At the HSE06 level, RhIr₂ (I4/mmm, tetragonal) (remark: doubtful: it includes the strain energy of another functional's geometry) shows a formation enthalpy of -0.01 eV/atom.
According to HSE06, Ge_Bi in mullite-type Al₄Bi₂O₉ (sublattice concentration 1/4) has a theoretical largest spacing between adjacent energy levels near the Fermi level of 1.975 eV, a theoretical gap between the highest occupied and lowest unoccupied levels of 1.975 eV, a total spin magnetic moment of the cell of 1 μB and a highest spin moment of any atom of 0.178 μB.
According to PET-OMAD-S (machine-learned potential), SnV₅ (Cmmm, orthorhombic) has a bulk elastic modulus of 165 GPa.
According to r²SCAN, Si_Ga (site 2 of 4) in AlGa₄InP₆ (Pmm2, orthorhombic) (sublattice concentration 1/8) has a cell length a of 3.930 Å, a unit cell dimension b of 3.930 Å, a lattice constant c of 16.31 Å, an average bond length at the dopant site (4 nearest neighbors) of 2.280 Å and a per-atom volume change ΔV/V0 of -0.771 %.
According to rev-vdW-DF2, a (1 0 0)-oriented TeSe₅ surface (C2, monoclinic) (21.1 Å thick layer) (remark: doubtful: it includes the strain energy of another functional's geometry) has a γ_surf of 0.47 J/m².
At the HSE06 level, Hf_Nb (next to 4 Mo and 4 Rh) in RhMo₃Nb₄ (Pmmm, orthorhombic) (sublattice concentration 1/16) shows an electronic density of states near the Fermi level (within about 0.4 eV) of 0.484 states/eV per atom.
At the HSE06+D3 level, RuTiPb₂O₆ (Pm, monoclinic) shows a calculated density of 7.987 g/cm^3, a mean distance to the closest neighbouring atom of 1.995 Å, a cell length a of 6.740 Å, a unit cell dimension b of 3.133 Å, a lattice constant c of 7.114 Å and a β angle of the conventional unit cell of 114.2 deg.
According to SG4, a neutral Ti vacancy in ZrTi3N (Pm-3m) (40-atom cell) has an electronic density of states near the Fermi level (within about 0.4 eV) of 1.047 states/eV per atom.
At the GGA-PBEsol level, neutral V_O (site 3 of 6) in ScYLa₂O₆ (Pm, monoclinic) (30-atom cell, μi = μi(pure element)) shows a formation enthalpy of 6.23 eV.
At the r²SCAN level, Ag₂Pd₃Y₃ (P6₃/mcm, hexagonal) shows an electronic density of states near the Fermi level (within about 0.4 eV) of 0.578 states/eV per atom, a second-order elastic constant C11 of 109.5 GPa, a second-order elastic constant C12 of 56.69 GPa, a second-order elastic constant C13 of 45.31 GPa, a second-order elastic constant C33 of 124.7 GPa and a second-order elastic constant C44 of -4.73 GPa.
According to BEEF-vdW, the (110) surface of Cs2TaF2Br4 (C2/m) (18.3 Å film) (remark: doubtful: it includes the strain energy of another functional's geometry) has a γ_surf of 0.11 J/m².
At the PBEsol+DMFT level, L12 PdFe₃ shows a maximum long-time d-shell magnetic moment in the paramagnetic phase of 2.118 μB and a maximum instantaneous local moment of a d shell of 2.550 μB.
According to r²SCAN, a (1 0 0)-oriented Rh₈Ta surface (I4/mmm, tetragonal) (8.1 Å thick layer) has a γ_surf of 2.58 J/m².
According to HSEsol, TiCr₂Ag₂Se₆ (P3̄1m, trigonal) has a highest spin moment of any atom of 3.164 μB.
According to mBEEF, neutral Hᵢ in ordered In₀.₈₇₅Ga₀.₁₂₅Sb (Pmm2, orthorhombic) (32-atom cell, μi = μi(pure element)) (remark: doubtful: it includes the strain energy of another functional's geometry) has a formation enthalpy of 1.12 eV.
At the vdW-DF-C09 level, a (0 0 1)-oriented GaRh₅Y₆ surface (Immm, orthorhombic) (14.5 Å thick layer) shows a vacuum work function of 2.90 eV.
According to vdW-DF-cx, W_Nb in L10 IrNb (x_W = 12.5%) has an electronic density of states near the Fermi level (within about 0.4 eV) of 0.747 states/eV per atom.
According to r²SCAN, AlGa₂InP₄ (P3m1, trigonal) has a cell length a of 3.924 Å and a lattice constant c of 12.98 Å.
At the GGA-PBEsol level, WCuBa₂O₆ (I4/mmm, tetragonal) shows a theoretical gap between the highest occupied and lowest unoccupied levels of 0.729 eV.
According to HSE06, the (11-20) surface of LaInO3 (P63/mmc) (7.6 Å film) has a γ_surf of 0.90 J/m².
According to OFR2, Ta₅HfC₆ (C2/m, monoclinic) (remark: doubtful) has an electronic density of states near the Fermi level (within about 0.4 eV) of 0.281 states/eV per atom.
At the HSEsol level, a (1 0 0)-oriented AlZn₃Ca surface (I4mm, tetragonal) (10.4 Å thick layer) shows a vacuum work function of 3.85 eV.
At the PBEsol+DMFT level, CuCo (R3̄m, rhombohedral) shows a theoretical electronic band gap of 0.00 eV.
According to LDA, neutral Si_Ge in WTaGe₂Si₂ (P4/mmm, tetragonal) (24-site supercell) has an electronic density of states near the Fermi level (within about 0.4 eV) of 0.252 states/eV per atom.